compound  space group  case  method  remark  result
monoclinic Nb6C5  C2/m  r2SCAN structure, axes c < a < b  DFT-r2SCAN  -  ρ×λ figure of merit (constant mean free path, from the isotropic average of the conductivity tensor) 16.4 ×10⁻¹⁶ Ω m²
adsorbed cobalt cluster of 6 atoms on single-layer WSe2  -  -  r2SCAN+rVV10  this method missed its lab check; reactions weren't searched for, so a lower one may exist  energy of a surface-bond-breaking form relative to the ground-state intact form -1.66 eV
CH3I adsorbate on PtSi(011) with Si termination, indexed with axes b < a < c  -  -  rev-vdW-DF2  this method missed its lab check  adsorption energy (negative values indicate binding) -0.54 eV; reaction energy to form it from the gases CH4, HI and H2 0.12 eV
the aqueous cleavage of the Si-O bond of Si(OH)2F-OSiH3 (a cluster model of SiO2) by water (helped by H3PO4)  -  3 further explicit waters, etchant at 1 mol/L, associative path  ωB97M-V/C-PCM//B3LYP-D4  this method missed its lab check  Gibbs free energy barrier at 25 °C (largest rise from the reactants or any preceding minimum) 62.4 kJ mol⁻¹; log10 k (Eyring, per bond, k in s⁻¹, 25 °C, 1 M etchant) 1.9
the gas-phase reaction MgF2 → MgF + F  -  -  ωB97M-V//PBE0-D3(BJ)  not checked against measurements  BDE_298 580.0 kJ mol⁻¹; reaction Gibbs energy, ΔrG, at T = 298 K and p = 1 bar 540 kJ mol⁻¹; reaction Gibbs energy, ΔrG, at T = 500 K and p = 1 bar 513 kJ mol⁻¹; reaction Gibbs energy, ΔrG, at T = 700 K and p = 1 bar 486 kJ mol⁻¹
clean Cu(111) surface  -  reaction [C4H9S]* + Hf(OiPr)4 → OiPr* + [C4H9S]Hf(OiPr)3* (Hf(OiPr)4 = tetraisopropoxohafnium) at a full inhibitor layer of butanethiol (bound by BuSH → C4H9S* + ½ H2; 6.1 per nm²), 1.48 nm² surface unit cell  optB88-vdW//r2SCAN+rVV10  not checked against measurements; a product has no bond to the surface, and might desorb; a surface atom is drawn up, over an unknown barrier  E(adsorbed products) − E(separated reactants) 1.39 eV
bare W(110)  -  tetraisopropoxohafnium adsorbed on a full inhibitor layer of butanethiol (bound by BuSH → C4H9* + S* + ½ H2; 2.7 per nm²), 1.48 nm² cell  r2SCAN+rVV10  not checked against measurements  E_ads of the molecule (negative = bound) -1.00 eV
α-quartz SiO2  P3221  Sc on Si's site, charge 0, spin 1/2, about C1 symmetry, nucleus: O with 1 Si at 1.59 Å and 1 Sc at 1.91 Å, 2.94 Å from the atom with the most spin  DFT-HSE06  HSE06, which gave the structure, may spread the hole too far  isotropic hyperfine parameter a for ¹⁷O -10.4 MHz; electron–nuclear dipolar coupling constant T for ¹⁷O (A∥ = A_iso + 2T) -12.3 MHz; spin-up minus spin-down electron count in the atom's Voronoi cell 0.074 electrons; spin-up minus spin-down s occupation in the atom's PAW sphere 0.002 electrons; integrated p spin density inside the atomic PAW sphere 0.065 electrons
amorphous In-Ga-Zn-O (In:Ga:Zn = 1:1:2)  -  Zn atom (bonded to 5 O; 3.87 Å from the defect) at interstitial H (charge -1; as a hydroxyl; nearest metals Zn at 2.3 Å, Zn at 2.3 Å, Ga at 2.5 Å, Ga at 2.8 Å and In at 3.0 Å)  DFT-r2SCAN  not checked against measurements; a learned potential made the glass; metals trap two of the electrons, and in HSE06 such forms are almost never as stable as charge +1; without the cell's charged background, about 0.2 eV higher per unit of positive charge; with the core hole its sign may differ  initial-state zinc 1s core-electron binding energy minus its mean value in the film without defects -0.27 eV; initial-state contribution to the Zn 1s binding energy shift, referenced to the same atom with no defect present -0.16 eV
wurtzite-structure Ga0.75Sc0.25N with 25% of its cation sites occupied by Al  -  σ = 0, single SQS configuration, Ga24Sc12Al12N48  DFT-HSE06  not checked against measurements  longitudinal bulk acoustic wave velocity along the c axis, open circuit 7.89 km s⁻¹
gas-phase oxidative addition Ir(acac)(CO)2 + N2H4 → Ir(acac)(NH2)2(CO)2  -  acac: acetylacetonate  ωB97M-V//ωB97X-D3(BJ)  this method missed its lab check on transition metals' reaction enthalpies  enthalpy of reaction at 298 K -32.0 kJ mol⁻¹; ΔGr at 1 bar and 100 °C 25.8 kJ mol⁻¹; ΔGr at 1 bar and 200 °C 41.2 kJ mol⁻¹; ΔGr at 1 bar and 300 °C 56.3 kJ mol⁻¹; ΔGr at 1 bar and 400 °C 71.0 kJ mol⁻¹
reaction AlH2(N(CH3)2)* → AlH2* + N(CH3)2* on Al-terminated θ-CuAl2(001)  -  -  optB88-vdW//rev-vdW-DF2  the same calculation in rev-vdW-DF2 missed its lab check  reaction barrier measured from the adsorbed reactant 0.96 eV; TS energy vs. gas-phase reactant -1.35 eV
gas-phase dissociative ionization e⁻ + W(CO)4(SMe2) → W(CO)3(SMe2) + CO⁺ + 2 e⁻  -  -  B2GP-PLYP-D3(BJ)//ωB97X-D3(BJ)  not checked against measurements  minimum energy thermochemically required for the reaction at 0 K 16.09 eV
gaseous RhCp(CO)(NCMe)  -  name: (acetonitrile)(carbonyl)(cyclopentadienyl)rhodium  ωB97X-D3(BJ)  -  center-to-ligand d_min(Rh–C) 1.835 Å; max. central atom-ligand distance d(Rh-C) 2.304 Å; rhodium–nitrogen distance 2.009 Å; angle at Rh between C and the center of the Cp ring 136 degrees; θ(C–Rh–N) 91 degrees; θ(Cp-Rh-N) 132 degrees
amorphous In-Ga-Zn oxide (In:Ga:Zn = 10:1:1)  -  O atom (of a hydroxyl; neighbours In at 2.08 Å (which has 5 O), In at 2.12 Å (5 O); H at 1.008 Å; 1.01 Å from the defect) at interstitial H (charge -1; as a hydroxyl; nearest metals In at 2.6 Å, In at 2.6 Å, In at 2.8 Å, In at 2.9 Å and In at 3.0 Å)  LAK on r2SCAN geometries  such values missed their lab check; a learned potential made the glass; it may ionize in a larger cell; metals trap two of the electrons, and in HSE06 such forms are almost never as stable as charge +1; includes a lasting rearrangement of the glass  ¹⁷O quadrupolar coupling constant C_Q 5.44 MHz; asymmetry parameter η of the electric field gradient tensor 0.84
gas-phase dissociative ionization e⁻ + CuCl(CNMe) → CuCl⁺ + CNMe + 2 e⁻  -  CNMe: methyl isocyanide  PBE0-D3(BJ)//ωB97X-D3(BJ)  not checked against measurements  minimum energy thermochemically required for the reaction at 0 K 12.26 eV
amorphous Si3N4 film surface with NH2 and NH site densities of 4.3 and 4.3 nm⁻², respectively  -  bis(acetylacetonato)dioxomolybdenum adsorbed on a full inhibitor layer of acetylacetone (enol) (bound by Hacac + NH2* → C5H7O2* + NH3; 3.4 per nm²), 1.16 nm² surface unit cell  HSE06-D3(BJ)//r2SCAN+rVV10  not checked against measurements; crowded by its periodic images; one patch of a glass that a learned potential made; the slab has a lower form  E_ads of the molecule (negative = bound) -1.10 eV
pair of neutral Cd and Os atoms in vacuum  -  lowest-lying state found, central collision (b = 0), energy in the centre-of-mass frame  scalar-relativistic CCSD(T)  not checked against measurements  minimum internuclear distance at a collision energy of 300 eV 0.982 Å
amorphous InGaZnO4  -  O atom (bonded to 3 In and 1 Zn; 3.15 Å from the defect) at interstitial H (charge -1; as a hydroxyl; nearest metals Ga at 2.4 Å, In at 2.5 Å, In at 2.7 Å, In at 2.9 Å and In at 3.1 Å)  DFT-r2SCAN  not checked against measurements; a learned potential made the glass; metals trap two of the electrons, and in HSE06 such forms are almost never as stable as charge +1; includes a lasting rearrangement of the glass; without the cell's charged background, about 0.2 eV higher per unit of positive charge; with the core hole its sign may differ  initial-state oxygen 1s core-electron binding energy minus its mean value in the film without defects -0.03 eV; initial-state contribution to the O 1s binding energy shift, referenced to the same atom with no defect present -0.14 eV
pair of neutral He and Rb atoms in vacuum  -  spin treatment: unrestricted, state: lowest found  scalar-relativistic r2SCAN  -  mean-square total spin ⟨S²⟩ at a distance of 0.07 Å 0.76; mean-square total spin ⟨S²⟩ at a distance of 0.1 Å 0.76; mean-square total spin ⟨S²⟩ at a distance of 0.125 Å 0.76; mean-square total spin ⟨S²⟩ at a distance of 0.15 Å 0.76; mean-square total spin ⟨S²⟩ at a distance of 0.2 Å 0.76; mean-square total spin ⟨S²⟩ at a distance of 0.25 Å 0.76
molybdenum  -  Mn-vacancy complex, at the energy minimum of the migration path  DFT-r2SCAN  a rival form or path lies close; the same calculation in PBEsol missed its lab check  lowest eigenvalue of the elastic dipole tensor (positive for lattice expansion) -12.6 eV; median of the three elastic dipole tensor eigenvalues (positive when the crystal tends to expand) -11.7 eV; largest eigenvalue of the defect force-dipole tensor (positive when the defect expands the lattice) -11.7 eV
an extra Co atom in amorphous InGaZnO4  -  charge +2, mean over cells  DD-PBE0 on r2SCAN geometries  not checked against measurements; a learned potential made the glass; an electronic state is unsure  migration energy barrier to a distance of 10 Å, referenced to the lowest site 2.23 eV
clean Rh(111) surface  -  C atom (bonded to 3 H and C; 6.5 Å above the adsorbate-free surface's top heavy atom) of intact adsorbed Si(OEt)4, at a coverage of 1.01/nm²  r2SCAN ΔSCF on r2SCAN+rVV10 geometries  its lab check passed, but had no case like this; the hole is probably overscreened in this small cell; a charge-transfer final state, so the main line may lie higher  C 1s binding energy (referenced to the Fermi level, calibrated to one measured line) 286.69 eV
aqueous half-reaction [CrO2F(OH)] + 2 H2O + 3 H⁺ + 3 e⁻ ⇌ [CrF(OH)2(H2O)3]  -  -  PBE0-D3(BJ)/SMD//B3LYP-D4 with no outer waters  the same calculation in ωB97M-V/SMD missed its lab check; the method's mean absolute error on like measurements is 0.38 V  standard half-cell reduction potential versus SHE 1.32 V
CH3N(CH3)CH2C(CH3)O adsorbed on the Ni/Si-terminated NiSi(111) surface  -  -  rev-vdW-DF2  this method missed its lab check on binding energies  adsorption free energy in the harmonic approximation at 200 °C and 10 Pa -1.04 eV; adsorption free energy in the harmonic approximation at 300 °C and 10 Pa -0.71 eV; adsorption free energy in the harmonic approximation at 400 °C and 10 Pa -0.37 eV
aqueous-phase deprotonation step [Ta(HPO4)(OH)3(H2O)2] → [Ta(HPO4)(OH)4(H2O)]⁻ + H⁺  -  ligand, in any protonation state: phosphate  ωB97M-V/C-PCM//B3LYP-D4 with no outer waters and a literature proton hydration energy  the same calculation in ωB97M-V/SMD missed its lab check  acid dissociation constant (pKa) at 25 °C -2.4
gas-phase dissociative electron attachment e⁻ + OsMe2 → OsMe + CH3⁻  -  -  PBE0-D3(BJ)//ωB97X-D3(BJ)  not checked against measurements  minimum energy thermochemically required for the reaction at 0 K 2.81 eV
solid W(C3H5N)(MeCN)Cl4 (C3H5N has SMILES C=CC[N-2])  -  molecular crystal, space group P21, 2 formula units per primitive cell, an ordered model of a disordered crystal  PBE0-D4//rev-vdW-DF2  the same calculation in rev-vdW-DF2 missed its lab check on differences between like compounds; melting and decomposition are ignored; this method overstates metal-organics' vapor pressures, on average over tenfold; a free molecule has an imaginary mode  log10 of the 25 °C saturation vapor pressure in Pa -5.4; log10 of the 125 °C saturation vapor pressure in Pa 0.4; log10 of the 175 °C saturation vapor pressure in Pa 2.3; log10 of the 225 °C saturation vapor pressure in Pa 3.9; solid–vapour equilibrium temperature at 1 Torr 442 K
Si-N hydrolysis step in acidic wet etching of SiCN (modeled by the Si(NH2)3-NHSi(CH3)3 cluster) with aqueous H3O⁺  -  associative attack at 1 molar etchant, with 3 more water molecules included explicitly  ωB97M-V/C-PCM//B3LYP-D4  this method missed its lab check; the vibrations don't confirm a saddle  ΔG(isolated reactants → TS6) at 25 °C with the Si-N bond breaking in TS6 -42.6 kJ mol⁻¹
single Se atom on freestanding graphene with a pore formed by removing one C₆ ring and replacing the 6 edge atoms with N  -  landing-site geometry  RPBE-D3(0) on r2SCAN+rVV10 geometries  -  total spin moment Ms 0.88 μ_B
clean Ru(0001) surface  -  reaction Ru(EtCp)(dmpd) → C14H19Ru* + H* (by C-H scission; Ru(EtCp)(dmpd) = (2,4-dimethylpentadienyl)(ethylcyclopentadienyl)ruthenium) at a full inhibitor layer of trimethoxy(propyl)silane (bound by Si(nPr)(OMe)3 → SiC6H15O3* + ½ H2; 1.9 per nm²), less one molecule per cell,, 1.57 nm² periodic slab, gas held at 10 Pa  transition-state theory on rev-vdW-DF2//r2SCAN+rVV10  not checked against measurements; with estimated vibrations  activation energy of the reaction from the adsorbed state, from the local Arrhenius slope at 250 °C 0.23 eV; log10 of the rate constant from the adsorbed state in s⁻¹ at 250 °C 10.9; log10 of the rate constant of the reverse reaction in s⁻¹ at 250 °C 7.6; decadic logarithm of the reaction probability per incident molecule at 250 °C 0.0
BH3 on hydroxylated α-Al2O3(0001) with 15.3 bridging OH per nm²  -  not dissociated, surface concentration 0.73E14 cm-2  RPBE-D3//r2SCAN+rVV10  not checked against measurements  adsorption energy per half B2H6 molecule consumed, free B2H6 as reference -0.56 eV